First-principles data

## Rh<sub>5</sub>Sc<sub>6</sub>Zn (Immm)
DFT-r2SCAN results
average atomic basin volume of scandium from Bader analysis: 10.4 Å^3
average atomic basin volume of rhodium from Bader analysis: 24.1 Å^3
average atomic basin volume of zinc from Bader analysis: 19.4 Å^3

## O<sub>8</sub>Pb<sub>3</sub>V<sub>2</sub> (P2<sub>1</sub>/c)
DFT-r2SCAN results
average atomic basin volume of lead from Bader analysis: 21.8 Å^3
average atomic basin volume of vanadium from Bader analysis: 7.5 Å^3
average atomic basin volume of oxygen from Bader analysis: 15.2 Å^3

## Cu<sub>3</sub>Pt<sub>2</sub>Zn<sub>3</sub> (Pmmm)
DFT-r2SCAN results
average atomic basin volume of platinum from Bader analysis: 18.8 Å^3
average atomic basin volume of copper from Bader analysis: 11.5 Å^3
average atomic basin volume of zinc from Bader analysis: 11.0 Å^3

## N<sub>5</sub>O<sub>2</sub>Zr<sub>5</sub> (C2/m)
DFT-r2SCAN results
average atomic basin volume of zirconium from Bader analysis: 10.7 Å^3
average atomic basin volume of oxygen from Bader analysis: 12.1 Å^3
average atomic basin volume of nitrogen from Bader analysis: 13.2 Å^3

## C<sub>9</sub>H<sub>6</sub>N<sub>6</sub> (P-1)
r2SCAN+rVV10 results
average atomic basin volume of carbon from Bader analysis: 9.0 Å^3
average atomic basin volume of hydrogen from Bader analysis: 6.4 Å^3
average atomic basin volume of nitrogen from Bader analysis: 13.6 Å^3

## Bi<sub>2</sub>LaPt (P4/nmm)
r2SCAN+rVV10 results
average atomic basin volume of lanthanum from Bader analysis: 22.6 Å^3
average atomic basin volume of platinum from Bader analysis: 23.0 Å^3
average atomic basin volume of bismuth from Bader analysis: 31.5 Å^3

## AuSb (Cmcm)
r2SCAN+rVV10 results
average atomic basin volume of gold from Bader analysis: 22.8 Å^3
average atomic basin volume of antimony from Bader analysis: 24.6 Å^3

## In<sub>8</sub>Sn (I4/mmm)
DFT-r2SCAN results
average atomic basin volume of indium from Bader analysis: 26.1 Å^3
average atomic basin volume of tin from Bader analysis: 28.7 Å^3

## CeO<sub>12</sub>Ta<sub>4</sub> (I4/mmm)
DFT-r2SCAN results
average atomic basin volume of cerium from Bader analysis: 14.7 Å^3
average atomic basin volume of tantalum from Bader analysis: 9.1 Å^3
average atomic basin volume of oxygen from Bader analysis: 14.7 Å^3

## HfNbZn4 (F-43m)
DFT-r2SCAN results
average atomic basin volume of hafnium from Bader analysis: 15.5 Å^3
average atomic basin volume of niobium from Bader analysis: 18.1 Å^3
average atomic basin volume of zinc from Bader analysis: 14.8 Å^3

## Bi<sub>2</sub>PdRuZr<sub>2</sub> (I-42d)
DFT-r2SCAN results
average atomic basin volume of zirconium from Bader analysis: 16.0 Å^3
average atomic basin volume of ruthenium from Bader analysis: 22.8 Å^3
average atomic basin volume of palladium from Bader analysis: 22.5 Å^3
average atomic basin volume of bismuth from Bader analysis: 28.2 Å^3

## P<sub>2</sub>S<sub>8</sub>Zn<sub>3</sub> (P-3m1)
DFT-r2SCAN results
average atomic basin volume of zinc from Bader analysis: 11.3 Å^3
average atomic basin volume of phosphorus from Bader analysis: 10.3 Å^3
average atomic basin volume of sulfur from Bader analysis: 27.8 Å^3

## Ba<sub>2</sub>Ir<sub>3</sub>NiO<sub>12</sub> (C2/m)
r2SCAN+U results
average atomic basin volume of barium from Bader analysis: 26.4 Å^3
average atomic basin volume of nickel from Bader analysis: 6.8 Å^3
average atomic basin volume of iridium from Bader analysis: 10.9 Å^3
average atomic basin volume of oxygen from Bader analysis: 12.2 Å^3

## HfZrTiNi3PdAs4 (Pm)
DFT-r2SCAN results
average atomic basin volume of hafnium from Bader analysis: 13.6 Å^3
average atomic basin volume of zirconium from Bader analysis: 13.4 Å^3
average atomic basin volume of titanium from Bader analysis: 10.3 Å^3
average atomic basin volume of nickel from Bader analysis: 13.1 Å^3
average atomic basin volume of palladium from Bader analysis: 17.7 Å^3
average atomic basin volume of arsenic from Bader analysis: 20.4 Å^3

## As<sub>6</sub>Be<sub>2</sub>Ca<sub>3</sub>O<sub>20</sub>Si<sub>2</sub>Ti (P-3c1)
DFT-r2SCAN results
average atomic basin volume of calcium from Bader analysis: 11.7 Å^3
average atomic basin volume of beryllium from Bader analysis: 1.4 Å^3
average atomic basin volume of titanium from Bader analysis: 6.8 Å^3
average atomic basin volume of silicon from Bader analysis: 2.8 Å^3
average atomic basin volume of arsenic from Bader analysis: 18.8 Å^3
average atomic basin volume of oxygen from Bader analysis: 14.8 Å^3

## ScCu5 (P6/mmm)
DFT-r2SCAN results
average atomic basin volume of scandium from Bader analysis: 11.7 Å^3
average atomic basin volume of copper from Bader analysis: 14.1 Å^3

## CaSr<sub>2</sub>Zn (I4/mmm)
DFT-r2SCAN results
average atomic basin volume of strontium from Bader analysis: 35.7 Å^3
average atomic basin volume of calcium from Bader analysis: 35.1 Å^3
average atomic basin volume of zinc from Bader analysis: 48.1 Å^3

## Na2MgHf2Te6 (C2/m)
r2SCAN+rVV10 results
average atomic basin volume of sodium from Bader analysis: 10.0 Å^3
average atomic basin volume of magnesium from Bader analysis: 6.7 Å^3
average atomic basin volume of hafnium from Bader analysis: 14.9 Å^3
average atomic basin volume of tellurium from Bader analysis: 45.9 Å^3

## ordered Ba<sub>0.5</sub>Sr<sub>0.5</sub>Ni (Amm2)
DFT-r2SCAN results
average atomic basin volume of barium from Bader analysis: 31.9 Å^3
average atomic basin volume of strontium from Bader analysis: 23.6 Å^3
average atomic basin volume of nickel from Bader analysis: 27.7 Å^3

## B<sub>2</sub>K<sub>2</sub>S<sub>7</sub> (C2/c)
DFT-r2SCAN results
average atomic basin volume of potassium from Bader analysis: 21.8 Å^3
average atomic basin volume of boron from Bader analysis: 3.5 Å^3
average atomic basin volume of sulfur from Bader analysis: 28.6 Å^3

## AlZn<sub>16</sub>Zr<sub>2</sub> (R3m)
DFT-r2SCAN results
average atomic basin volume of zirconium from Bader analysis: 16.7 Å^3
average atomic basin volume of zinc from Bader analysis: 14.6 Å^3
average atomic basin volume of aluminum from Bader analysis: 13.3 Å^3

## Ni3VSb2(PO4)6 (R3)
r2SCAN+U results
average atomic basin volume of nickel from Bader analysis: 8.9 Å^3
average atomic basin volume of vanadium from Bader analysis: 6.1 Å^3
average atomic basin volume of antimony from Bader analysis: 17.6 Å^3
average atomic basin volume of phosphorus from Bader analysis: 2.9 Å^3
average atomic basin volume of oxygen from Bader analysis: 15.2 Å^3

## CrMnRuSn (F-43m)
DFT-r2SCAN results
average atomic basin volume of chromium from Bader analysis: 12.5 Å^3
average atomic basin volume of manganese from Bader analysis: 12.1 Å^3
average atomic basin volume of ruthenium from Bader analysis: 19.1 Å^3
average atomic basin volume of tin from Bader analysis: 18.0 Å^3

## C<sub>14</sub>H<sub>15</sub>ClHg<sub>2</sub>I<sub>2</sub>N<sub>2</sub>OS (P-1)
r2SCAN+rVV10 results
average atomic basin volume of iodine from Bader analysis: 51.2 Å^3
average atomic basin volume of chlorine from Bader analysis: 30.7 Å^3

## In<sub>2</sub>Ir<sub>2</sub>RuSnY<sub>3</sub> (Amm2)
DFT-r2SCAN results
average atomic basin volume of yttrium from Bader analysis: 15.1 Å^3
average atomic basin volume of ruthenium from Bader analysis: 22.7 Å^3
average atomic basin volume of iridium from Bader analysis: 28.8 Å^3
average atomic basin volume of indium from Bader analysis: 21.4 Å^3
average atomic basin volume of tin from Bader analysis: 22.0 Å^3

## cubic perovskite LaCrO₃
r2SCAN+U results
average atomic basin volume of lanthanum from Bader analysis: 17.6 Å^3
average atomic basin volume of chromium from Bader analysis: 6.9 Å^3
average atomic basin volume of oxygen from Bader analysis: 11.2 Å^3

## C12H10N2O4S (P-1)
r2SCAN+rVV10 results
average atomic basin volume of carbon from Bader analysis: 10.6 Å^3
average atomic basin volume of hydrogen from Bader analysis: 5.9 Å^3
average atomic basin volume of oxygen from Bader analysis: 17.7 Å^3
average atomic basin volume of nitrogen from Bader analysis: 10.3 Å^3
average atomic basin volume of sulfur from Bader analysis: 5.7 Å^3

## ordered Y<sub>3</sub>CTe<sub>0.5</sub>S<sub>1.5</sub> (C2/m)
DFT-r2SCAN results
average atomic basin volume of yttrium from Bader analysis: 15.1 Å^3
average atomic basin volume of carbon from Bader analysis: 22.2 Å^3
average atomic basin volume of tellurium from Bader analysis: 34.4 Å^3
average atomic basin volume of sulfur from Bader analysis: 28.3 Å^3

## Y6RhZn (I4/mmm)
DFT-r2SCAN results
average atomic basin volume of yttrium from Bader analysis: 26.3 Å^3
average atomic basin volume of rhodium from Bader analysis: 34.2 Å^3
average atomic basin volume of zinc from Bader analysis: 28.5 Å^3

## AlB<sub>2</sub>FeMn (Amm2)
DFT-r2SCAN results
average atomic basin volume of manganese from Bader analysis: 11.1 Å^3
average atomic basin volume of iron from Bader analysis: 11.5 Å^3
average atomic basin volume of aluminum from Bader analysis: 6.5 Å^3
average atomic basin volume of boron from Bader analysis: 8.4 Å^3

## As<sub>2</sub>CoRhSr (I-4m2)
DFT-r2SCAN results
average atomic basin volume of strontium from Bader analysis: 18.9 Å^3
average atomic basin volume of cobalt from Bader analysis: 13.3 Å^3
average atomic basin volume of rhodium from Bader analysis: 18.9 Å^3
average atomic basin volume of arsenic from Bader analysis: 22.9 Å^3

## PtTa (P4/mmm)
DFT-r2SCAN results
average atomic basin volume of tantalum from Bader analysis: 13.4 Å^3
average atomic basin volume of platinum from Bader analysis: 18.8 Å^3